Q: What does r2SCAN give for the Al-P pair (Al on Ru's site and P on Ru's site) in Ru in P63/mmc (96-site supercell, 3.81 Å apart, on lattice sites 3.79 Å apart, sharing 4 host neighbours)?
A: The excess relaxation volume of the pair over the two separated defects combined is 0.0 Å^3, the largest shift in position of any host atom is 0.04 Å, the Al Bader charge is 2.00 e, the minimum Al-Ru distance is 2.65 Å, the offset Δr(Al) from the lattice site is 0.02 Å and the P Bader charge is -0.35 e.

Task: estimate the r2SCAN result for the B-H pair (interstitial B and interstitial H) in Mo in Im-3m (108-site supercell, 3.88 Å apart, sharing no host neighbours, B beside 6 Mo, H beside 4 Mo).
Answer: excess relaxation volume of the pair over the two separated defects combined -0.1 Å^3, largest shift in position of any host atom 0.41 Å, B Bader charge -1.00 e, minimum B-Mo distance 1.99 Å, H Bader charge -0.52 e and minimum H-Mo distance 1.84 Å